Au6 Sr1 Zn6 (Immm)
functional: r²SCAN
formation energy: -0.3 eV per atom